Simulation summary

With r²SCAN+rVV10, we obtain for La5P4Te in Immm an intraband plasma frequency of 2.78 eV, a v_F,rms of 6.11 ×10⁵ m/s, a ρλ of 40.4 ×10⁻¹⁶ Ω m², a minimum plasma frequency of 2.32 eV, a highest plasma frequency ω_p in any direction of 3.11 eV and a ρλ along the most favorable axis of 32.7 ×10⁻¹⁶ Ω m².
Calculations on β-Cu2HgI4 with r²SCAN+rVV10 yield a m*_DOS (electrons) of 0.25 m0, an effective density of states in the conduction band at room temperature of 3.2e+18 per cm³, an energy separation to the next conduction band of 2.06 eV, an effective mass of holes of 1.1 m0, a hole DOS effective mass of 2.6 m0 and a valence-band effective DOS at room temperature of 1.1e+20 per cm³.
Calculations on Ca2InSbN in P4/mmm with r²SCAN yield a ρλ product along the least favorable axis of 52.4 ×10⁻¹⁶ Ω m².
Calculations on SrH2Cl2 in C2/m with r²SCAN+rVV10 yield a V/N of 23.4 A^3/atom.
Calculations on CuNpO4 in P21/c with r²SCAN yield an electron effective mass m* of 2.40 m0.
With r²SCAN+rVV10, we obtain for Tl4PoSe5 in I4/m a ⟨q_Bader⟩(Tl) of 0.60 e, a ⟨q_Bader⟩(Po) of 0.95 e and a ⟨q_Bader⟩(Se) of -0.67 e.
Calculations on NiCuZn2 in Fm-3m with r²SCAN yield a ⟨q_Bader⟩(Ni) of -0.28 e, a ⟨q_Bader⟩(Cu) of -0.12 e and a ⟨q_Bader⟩(Zn) of 0.20 e.
With r²SCAN, we obtain for CoAl2 in P-62m a small-sphere absorption in water over the 400–700 nm range of 11 μm²/μm³ and a small-sphere absorption in water over the 700–1350 nm range of 5.8 μm²/μm³.
With r²SCAN, we obtain for LaPt3Zn2 in P6/mmm an average QTAIM atomic volume of La of 21.1 Å3, an average QTAIM atomic volume of Pt of 21.1 Å3 and an average QTAIM atomic volume of Zn of 11.7 Å3.
Calculations on CaYMg14 in P4/mmm with r²SCAN yield an imaginary part of the dielectric constant due to interband transitions at 0.5 eV of 111, an imaginary part of the dielectric constant due to interband transitions at 0.75 eV of 103, an imaginary part of the dielectric constant due to interband transitions at 1 eV of 77, an imaginary part of the dielectric constant due to interband transitions at 1.25 eV of 40, an imaginary part of the dielectric constant due to interband transitions at 1.5 eV of 25 and an imaginary part of the dielectric constant due to interband transitions at 2 eV of 13.
Calculations on NaTlHg2Cl8 in P-1 with r²SCAN+rVV10 shifted to the HSE06 gap yield a lowest photon energy with direct absorption coefficient α_dir ≥ 1 μm⁻¹ of 3.17 eV, a calculated absorption onset energy minus bandgap of 0.33 eV, a lowest photon energy with direct absorption coefficient α_dir ≥ 10 μm⁻¹ of 3.47 eV, an α_direct at λ = 589 nm of 0.00 per μm and a maximum theoretical PV efficiency for a 0.5-micrometer-thick absorber (direct absorption only) of 2.7 %.
Calculations on LiYNpS4 in Imma with r²SCAN+rVV10 yield a m*_DOS (electrons) of 12 m0, an effective density of states in the conduction band at room temperature of 1.1e+21 per cm³, a separation between the lowest conduction band and the next one of the same spin of 0.00 eV, an effective mass of holes of 3.6 m0, a hole DOS effective mass of 3.7 m0 and a valence-band effective DOS at room temperature of 1.8e+20 per cm³.